| Crystal | Space group | Case | Method | Remark | Result | lab value |
|---|---|---|---|---|---|---|
| trigonal CsZnSbBr6 | P312 | - | r2SCAN | - | ⟨ε_∞⟩ 3.414; n_avg (long-wavelength limit, mean over directions) 1.848; birefringence (n_e − n_o) -0.259 | - |
| monoclinic Na3LiSr2Se4 | Cm | - | PBEsol | - | ⟨ε_∞⟩ 4.598; n_avg (long-wavelength limit, mean over directions) 2.144 | - |
| alpha-Si3N4 | - | - | r2SCAN | - | ⟨ε_∞⟩ 4.016; n_avg (long-wavelength limit, mean over directions) 2.004; birefringence (n_e − n_o) -0.013 | refractive index 2.1 (α, single crystal); Si3N4 (phase not stated): electronic permittivity 4 |
| trigonal Cd2Mg2SSe3 | P3m1 | - | PBEsol | doubtful | ⟨ε_∞⟩ 5.731; n_avg (long-wavelength limit, mean over directions) 2.394 | - |
| monoclinic CsRb5Au4I2 | C2 | - | PBEsol | - | ⟨ε_∞⟩ 3.524; n_avg (long-wavelength limit, mean over directions) 1.877 | - |
| trigonal Sc2AlF9 | P-3m1 | - | r2SCAN+D3(BJ)-ATM | - | ⟨ε_∞⟩ 2.046; n_avg (long-wavelength limit, mean over directions) 1.431; birefringence (n_e − n_o) 0.001 | - |
| Rb2MgGeTe4 | I-42m | +1.6% biaxial strain in the (100) plane, other dimensions held | PBEsol | doubtful | ⟨ε_∞⟩ 6.801; n_avg (long-wavelength limit, mean over directions) 2.608 | - |
| tetragonal CsRbK4Te2H2 | I4/mmm | -1.5% strain applied along the [110] axis | PBEsol | - | ⟨ε_∞⟩ 4.087; n_avg (long-wavelength limit, mean over directions) 2.022 | - |
| monoclinic Pb2HfTiO6 | Cm | - | r2SCAN | - | ⟨ε_∞⟩ 5.983; n_avg (long-wavelength limit, mean over directions) 2.446 | - |
| KAgNaIrH6 | F-43m | - | PBEsol | - | ⟨ε_∞⟩ 4.854; n_avg (long-wavelength limit, mean over directions) 2.203; birefringence (n_e − n_o) 0.000 | - |
| monoclinic BaSr3Mg2As4 | Cm | - | r2SCAN+D3(BJ) | - | ⟨ε_∞⟩ 7.611; n_avg (long-wavelength limit, mean over directions) 2.759 | - |
| trigonal CsK2F3 | P-3m1 | - | LDA | - | ⟨ε_∞⟩ 2.200; n_avg (long-wavelength limit, mean over directions) 1.483; birefringence (n_e − n_o) -0.015 | - |
| monoclinic Mg2Cd2TeS3 | Pm | - | r2SCAN | - | ⟨ε_∞⟩ 4.910; n_avg (long-wavelength limit, mean over directions) 2.216 | - |
| orthorhombic BeCa2O3 | Imm2 | - | PBEsol | - | ⟨ε_∞⟩ 4.067; n_avg (long-wavelength limit, mean over directions) 2.017 | - |
| NaAgO2 | C2/c | - | AK13 | - | ⟨ε_∞⟩ 4.300; n_avg (long-wavelength limit, mean over directions) 2.074 | - |
| monoclinic Y2Ga2AlBAs6 | C2 | - | PBEsol | doubtful | ⟨ε_∞⟩ 13.43; n_avg (long-wavelength limit, mean over directions) 3.665 | - |
| rhombohedral CdHgMg5S7 | R3m | - | PBEsol | doubtful | ⟨ε_∞⟩ 5.048; n_avg (long-wavelength limit, mean over directions) 2.247 | - |
| triclinic Mg5ZnTe2SSe3 | P1 | - | r2SCAN | - | ⟨ε_∞⟩ 4.799; n_avg (long-wavelength limit, mean over directions) 2.191 | - |
| Fr2AgBiBr2Cl4 | I4/mmm | - | PBEsol | - | ⟨ε_∞⟩ 4.868; n_avg (long-wavelength limit, mean over directions) 2.206; birefringence (n_e − n_o) 0.165 | - |
| RbScTe2 | R3m | - | PBEsol | doubtful | ⟨ε_∞⟩ 8.366; n_avg (long-wavelength limit, mean over directions) 2.892 | - |
| triclinic Be4Zn3CdSe8 | P1 | - | r2SCAN | - | ⟨ε_∞⟩ 5.998; n_avg (long-wavelength limit, mean over directions) 2.449 | - |
| monoclinic KRbLaBiSe4 | P2/m | - | PBEsol | - | ⟨ε_∞⟩ 6.856; n_avg (long-wavelength limit, mean over directions) 2.619 | - |
| KTaO3 | R-3 | - | PBEsol | - | ⟨ε_∞⟩ 3.586; n_avg (long-wavelength limit, mean over directions) 1.894; birefringence (n_e − n_o) -0.275 | KTaO3 (Pm-3m): electronic permittivity 4.592; KTaO3 (cubic, Pm-3m): refractive index 2.24 (single crystal, at 623 nm) |
| Sr2TlInCl2Br4 | Pm | - | r2SCAN | - | ⟨ε_∞⟩ 3.427; n_avg (long-wavelength limit, mean over directions) 1.851 | - |